DFT results

## tetragonal BeMgSi2As4 (I-4), temperature: 300, grain: 20, mass of: As, mass: 31.0
Boltzmann equation in r²SCAN, with As's mass set to 31 results
Tr(κ_ph)/3 at T = 300 K from the phonon Boltzmann equation at the r2SCAN level, with one atomic species assigned a different mass: 29.73 W m⁻¹ K⁻¹
maximum directional κ_L at 300 K from the r2SCAN phonon Boltzmann transport equation with one element's mass modified: 30.28 W m⁻¹ K⁻¹
r2SCAN BTE phonon thermal conductivity κ_ph in the direction of poorest heat conduction at 300 K, with one element assigned a different mass: 29.45 W m⁻¹ K⁻¹
r2SCAN-BTE phonon thermal conductivity anisotropy factor (highest/lowest direction) at 300 K after changing the atomic mass of one element: 1.03
direction-averaged κ_L at 300 K without isotope scattering (r2SCAN phonon BTE, modified atomic mass for one element): 30.46 W m⁻¹ K⁻¹
mean relative phonon linewidth at 300 K (BTE, r2SCAN, one element's mass changed): 0.47 %

## MgSnO3 (R3c), temperature: 300, mass of: Mg, mass: 65.4
Boltzmann equation in r²SCAN, with Mg's mass set to 65.4 results
Tr(κ_ph)/3 at T = 300 K from the phonon Boltzmann equation at the r2SCAN level, with one atomic species assigned a different mass: 16.25 W m⁻¹ K⁻¹
maximum directional κ_L at 300 K from the r2SCAN phonon Boltzmann transport equation with one element's mass modified: 18.13 W m⁻¹ K⁻¹
r2SCAN BTE phonon thermal conductivity κ_ph in the direction of poorest heat conduction at 300 K, with one element assigned a different mass: 15.31 W m⁻¹ K⁻¹
r2SCAN-BTE phonon thermal conductivity anisotropy factor (highest/lowest direction) at 300 K after changing the atomic mass of one element: 1.18
direction-averaged κ_L at 300 K without isotope scattering (r2SCAN phonon BTE, modified atomic mass for one element): 16.63 W m⁻¹ K⁻¹
mean relative phonon linewidth at 300 K (BTE, r2SCAN, one element's mass changed): 1.40 %

## monoclinic SnCdAg2Te3Se (Cm), temperature: 300, mass of: Ag, mass: 63.5
Boltzmann equation in r²SCAN+rVV10, with Ag's mass set to 63.5 results
Tr(κ_ph)/3 at T = 300 K from the phonon Boltzmann equation at the r2SCAN level, with one atomic species assigned a different mass: 0.86 W m⁻¹ K⁻¹
maximum directional κ_L at 300 K from the r2SCAN phonon Boltzmann transport equation with one element's mass modified: 0.94 W m⁻¹ K⁻¹
r2SCAN BTE phonon thermal conductivity κ_ph in the direction of poorest heat conduction at 300 K, with one element assigned a different mass: 0.74 W m⁻¹ K⁻¹
r2SCAN-BTE phonon thermal conductivity anisotropy factor (highest/lowest direction) at 300 K after changing the atomic mass of one element: 1.27
direction-averaged κ_L at 300 K without isotope scattering (r2SCAN phonon BTE, modified atomic mass for one element): 0.87 W m⁻¹ K⁻¹
mean relative phonon linewidth at 300 K (BTE, r2SCAN, one element's mass changed): 7.47 %

## Mg2HgTe3 (Cc), temperature: 300, mass of: Hg, mass: 24.3
Boltzmann equation in r²SCAN+rVV10, with Hg's mass set to 24.3 results
Tr(κ_ph)/3 at T = 300 K from the phonon Boltzmann equation at the r2SCAN level, with one atomic species assigned a different mass: 3.49 W m⁻¹ K⁻¹
maximum directional κ_L at 300 K from the r2SCAN phonon Boltzmann transport equation with one element's mass modified: 3.63 W m⁻¹ K⁻¹
r2SCAN BTE phonon thermal conductivity κ_ph in the direction of poorest heat conduction at 300 K, with one element assigned a different mass: 3.35 W m⁻¹ K⁻¹
r2SCAN-BTE phonon thermal conductivity anisotropy factor (highest/lowest direction) at 300 K after changing the atomic mass of one element: 1.08
direction-averaged κ_L at 300 K without isotope scattering (r2SCAN phonon BTE, modified atomic mass for one element): 3.53 W m⁻¹ K⁻¹
mean relative phonon linewidth at 300 K (BTE, r2SCAN, one element's mass changed): 3.15 %

## spinel Rh2MgO4 (Fd-3m), temperature: 300, mass of: Mg, mass: 112.4
Boltzmann equation in r²SCAN, with Mg's mass set to 112.4 results
Tr(κ_ph)/3 at T = 300 K from the phonon Boltzmann equation at the r2SCAN level, with one atomic species assigned a different mass: 40.51 W m⁻¹ K⁻¹
maximum directional κ_L at 300 K from the r2SCAN phonon Boltzmann transport equation with one element's mass modified: 40.51 W m⁻¹ K⁻¹
r2SCAN BTE phonon thermal conductivity κ_ph in the direction of poorest heat conduction at 300 K, with one element assigned a different mass: 40.51 W m⁻¹ K⁻¹
r2SCAN-BTE phonon thermal conductivity anisotropy factor (highest/lowest direction) at 300 K after changing the atomic mass of one element: 1.00
direction-averaged κ_L at 300 K without isotope scattering (r2SCAN phonon BTE, modified atomic mass for one element): 43.15 W m⁻¹ K⁻¹
mean relative phonon linewidth at 300 K (BTE, r2SCAN, one element's mass changed): 0.40 %

## Ag2BeSiS4 (I-4), temperature: 300, mass of: Be, mass: 65.4
Boltzmann equation in r²SCAN, with Be's mass set to 65.4 results
Tr(κ_ph)/3 at T = 300 K from the phonon Boltzmann equation at the r2SCAN level, with one atomic species assigned a different mass: 1.13 W m⁻¹ K⁻¹
maximum directional κ_L at 300 K from the r2SCAN phonon Boltzmann transport equation with one element's mass modified: 1.21 W m⁻¹ K⁻¹
r2SCAN BTE phonon thermal conductivity κ_ph in the direction of poorest heat conduction at 300 K, with one element assigned a different mass: 0.98 W m⁻¹ K⁻¹
r2SCAN-BTE phonon thermal conductivity anisotropy factor (highest/lowest direction) at 300 K after changing the atomic mass of one element: 1.24
direction-averaged κ_L at 300 K without isotope scattering (r2SCAN phonon BTE, modified atomic mass for one element): 1.14 W m⁻¹ K⁻¹
mean relative phonon linewidth at 300 K (BTE, r2SCAN, one element's mass changed): 3.38 %

## orthorhombic GaZn2O2N (Cmc21), temperature: 300, mass of: Ga, mass: 112.4
Boltzmann equation in r²SCAN, with Ga's mass set to 112.4 results
Tr(κ_ph)/3 at T = 300 K from the phonon Boltzmann equation at the r2SCAN level, with one atomic species assigned a different mass: 38.55 W m⁻¹ K⁻¹
maximum directional κ_L at 300 K from the r2SCAN phonon Boltzmann transport equation with one element's mass modified: 43.48 W m⁻¹ K⁻¹
r2SCAN BTE phonon thermal conductivity κ_ph in the direction of poorest heat conduction at 300 K, with one element assigned a different mass: 34.20 W m⁻¹ K⁻¹
r2SCAN-BTE phonon thermal conductivity anisotropy factor (highest/lowest direction) at 300 K after changing the atomic mass of one element: 1.27
direction-averaged κ_L at 300 K without isotope scattering (r2SCAN phonon BTE, modified atomic mass for one element): 40.73 W m⁻¹ K⁻¹
mean relative phonon linewidth at 300 K (BTE, r2SCAN, one element's mass changed): 0.90 %

## defect chalcopyrite ZnGa2Te4 (I-4), temperature: 300, mass of: Zn, mass: 300.0
Boltzmann equation in r²SCAN, with Zn's mass set to 300 results
Tr(κ_ph)/3 at T = 300 K from the phonon Boltzmann equation at the r2SCAN level, with one atomic species assigned a different mass: 3.38 W m⁻¹ K⁻¹
maximum directional κ_L at 300 K from the r2SCAN phonon Boltzmann transport equation with one element's mass modified: 3.43 W m⁻¹ K⁻¹
r2SCAN BTE phonon thermal conductivity κ_ph in the direction of poorest heat conduction at 300 K, with one element assigned a different mass: 3.27 W m⁻¹ K⁻¹
r2SCAN-BTE phonon thermal conductivity anisotropy factor (highest/lowest direction) at 300 K after changing the atomic mass of one element: 1.05
direction-averaged κ_L at 300 K without isotope scattering (r2SCAN phonon BTE, modified atomic mass for one element): 3.57 W m⁻¹ K⁻¹
mean relative phonon linewidth at 300 K (BTE, r2SCAN, one element's mass changed): 0.80 %

## monoclinic ordered Hg0.5Cd0.5O (C2/m), temperature: 300, mass of: O, mass: 79.0
Boltzmann equation in r²SCAN+rVV10, with O's mass set to 79 results
Tr(κ_ph)/3 at T = 300 K from the phonon Boltzmann equation at the r2SCAN level, with one atomic species assigned a different mass: 5.99 W m⁻¹ K⁻¹
maximum directional κ_L at 300 K from the r2SCAN phonon Boltzmann transport equation with one element's mass modified: 8.22 W m⁻¹ K⁻¹
r2SCAN BTE phonon thermal conductivity κ_ph in the direction of poorest heat conduction at 300 K, with one element assigned a different mass: 3.77 W m⁻¹ K⁻¹
r2SCAN-BTE phonon thermal conductivity anisotropy factor (highest/lowest direction) at 300 K after changing the atomic mass of one element: 2.18
direction-averaged κ_L at 300 K without isotope scattering (r2SCAN phonon BTE, modified atomic mass for one element): 6.02 W m⁻¹ K⁻¹
mean relative phonon linewidth at 300 K (BTE, r2SCAN, one element's mass changed): 2.11 %

## wurtsalt ZnZrN2 (P3m1), temperature: 300, mass of: N, mass: 4.0
Boltzmann equation in r²SCAN, with N's mass set to 4 results
Tr(κ_ph)/3 at T = 300 K from the phonon Boltzmann equation at the r2SCAN level, with one atomic species assigned a different mass: 9.88 W m⁻¹ K⁻¹
maximum directional κ_L at 300 K from the r2SCAN phonon Boltzmann transport equation with one element's mass modified: 10.47 W m⁻¹ K⁻¹
r2SCAN BTE phonon thermal conductivity κ_ph in the direction of poorest heat conduction at 300 K, with one element assigned a different mass: 8.69 W m⁻¹ K⁻¹
r2SCAN-BTE phonon thermal conductivity anisotropy factor (highest/lowest direction) at 300 K after changing the atomic mass of one element: 1.21
direction-averaged κ_L at 300 K without isotope scattering (r2SCAN phonon BTE, modified atomic mass for one element): 10.29 W m⁻¹ K⁻¹
mean relative phonon linewidth at 300 K (BTE, r2SCAN, one element's mass changed): 2.40 %

## monoclinic BiCa2K3O6 (C2/m), temperature: 300, mass of: K, mass: 133.0
Boltzmann equation in r²SCAN, with K's mass set to 133 results
Tr(κ_ph)/3 at T = 300 K from the phonon Boltzmann equation at the r2SCAN level, with one atomic species assigned a different mass: 2.88 W m⁻¹ K⁻¹
maximum directional κ_L at 300 K from the r2SCAN phonon Boltzmann transport equation with one element's mass modified: 3.13 W m⁻¹ K⁻¹
r2SCAN BTE phonon thermal conductivity κ_ph in the direction of poorest heat conduction at 300 K, with one element assigned a different mass: 2.68 W m⁻¹ K⁻¹
r2SCAN-BTE phonon thermal conductivity anisotropy factor (highest/lowest direction) at 300 K after changing the atomic mass of one element: 1.17
direction-averaged κ_L at 300 K without isotope scattering (r2SCAN phonon BTE, modified atomic mass for one element): 2.92 W m⁻¹ K⁻¹
mean relative phonon linewidth at 300 K (BTE, r2SCAN, one element's mass changed): 1.71 %

## trigonal Be2MgAs2 (P-3m1), temperature: 300, grain: 20, mass of: Be, mass: 24.3
Boltzmann equation in r²SCAN, with Be's mass set to 24.3 results
Tr(κ_ph)/3 at T = 300 K from the phonon Boltzmann equation at the r2SCAN level, with one atomic species assigned a different mass: 8.06 W m⁻¹ K⁻¹
maximum directional κ_L at 300 K from the r2SCAN phonon Boltzmann transport equation with one element's mass modified: 9.33 W m⁻¹ K⁻¹
r2SCAN BTE phonon thermal conductivity κ_ph in the direction of poorest heat conduction at 300 K, with one element assigned a different mass: 5.53 W m⁻¹ K⁻¹
r2SCAN-BTE phonon thermal conductivity anisotropy factor (highest/lowest direction) at 300 K after changing the atomic mass of one element: 1.68
direction-averaged κ_L at 300 K without isotope scattering (r2SCAN phonon BTE, modified atomic mass for one element): 8.11 W m⁻¹ K⁻¹
mean relative phonon linewidth at 300 K (BTE, r2SCAN, one element's mass changed): 1.50 %

## Ga2SiO5 (P-1), temperature: 300, grain: 20, mass of: Si, mass: 72.6
Boltzmann equation in r²SCAN, with Si's mass set to 72.6 results
Tr(κ_ph)/3 at T = 300 K from the phonon Boltzmann equation at the r2SCAN level, with one atomic species assigned a different mass: 8.39 W m⁻¹ K⁻¹
maximum directional κ_L at 300 K from the r2SCAN phonon Boltzmann transport equation with one element's mass modified: 9.73 W m⁻¹ K⁻¹
r2SCAN BTE phonon thermal conductivity κ_ph in the direction of poorest heat conduction at 300 K, with one element assigned a different mass: 7.10 W m⁻¹ K⁻¹
r2SCAN-BTE phonon thermal conductivity anisotropy factor (highest/lowest direction) at 300 K after changing the atomic mass of one element: 1.37
direction-averaged κ_L at 300 K without isotope scattering (r2SCAN phonon BTE, modified atomic mass for one element): 8.43 W m⁻¹ K⁻¹
mean relative phonon linewidth at 300 K (BTE, r2SCAN, one element's mass changed): 1.71 %

## orthorhombic PtZnMgO4 (Imma), temperature: 300, grain: 20, mass of: Pt, mass: 24.3
Boltzmann equation in r²SCAN, with Pt's mass set to 24.3 results
Tr(κ_ph)/3 at T = 300 K from the phonon Boltzmann equation at the r2SCAN level, with one atomic species assigned a different mass: 23.30 W m⁻¹ K⁻¹
maximum directional κ_L at 300 K from the r2SCAN phonon Boltzmann transport equation with one element's mass modified: 27.80 W m⁻¹ K⁻¹
r2SCAN BTE phonon thermal conductivity κ_ph in the direction of poorest heat conduction at 300 K, with one element assigned a different mass: 20.14 W m⁻¹ K⁻¹
r2SCAN-BTE phonon thermal conductivity anisotropy factor (highest/lowest direction) at 300 K after changing the atomic mass of one element: 1.38
direction-averaged κ_L at 300 K without isotope scattering (r2SCAN phonon BTE, modified atomic mass for one element): 23.90 W m⁻¹ K⁻¹
mean relative phonon linewidth at 300 K (BTE, r2SCAN, one element's mass changed): 0.94 %

## olivine-type dicalcium germanate, temperature: 300, mass of: Ca, mass: 130.0
Boltzmann equation in r²SCAN, with Ca's mass set to 130 results
Tr(κ_ph)/3 at T = 300 K from the phonon Boltzmann equation at the r2SCAN level, with one atomic species assigned a different mass: 5.39 W m⁻¹ K⁻¹
maximum directional κ_L at 300 K from the r2SCAN phonon Boltzmann transport equation with one element's mass modified: 6.34 W m⁻¹ K⁻¹
r2SCAN BTE phonon thermal conductivity κ_ph in the direction of poorest heat conduction at 300 K, with one element assigned a different mass: 3.85 W m⁻¹ K⁻¹
r2SCAN-BTE phonon thermal conductivity anisotropy factor (highest/lowest direction) at 300 K after changing the atomic mass of one element: 1.65
direction-averaged κ_L at 300 K without isotope scattering (r2SCAN phonon BTE, modified atomic mass for one element): 5.50 W m⁻¹ K⁻¹
mean relative phonon linewidth at 300 K (BTE, r2SCAN, one element's mass changed): 2.10 %

## rhombohedral ordered ZnTe0.25S0.75 (R3m), temperature: 300, grain: 20, mass of: Te, mass: 65.0
Boltzmann equation in r²SCAN+rVV10, with Te's mass set to 65 results
Tr(κ_ph)/3 at T = 300 K from the phonon Boltzmann equation at the r2SCAN level, with one atomic species assigned a different mass: 14.40 W m⁻¹ K⁻¹
maximum directional κ_L at 300 K from the r2SCAN phonon Boltzmann transport equation with one element's mass modified: 15.08 W m⁻¹ K⁻¹
r2SCAN BTE phonon thermal conductivity κ_ph in the direction of poorest heat conduction at 300 K, with one element assigned a different mass: 13.06 W m⁻¹ K⁻¹
r2SCAN-BTE phonon thermal conductivity anisotropy factor (highest/lowest direction) at 300 K after changing the atomic mass of one element: 1.15
direction-averaged κ_L at 300 K without isotope scattering (r2SCAN phonon BTE, modified atomic mass for one element): 15.02 W m⁻¹ K⁻¹
mean relative phonon linewidth at 300 K (BTE, r2SCAN, one element's mass changed): 2.10 %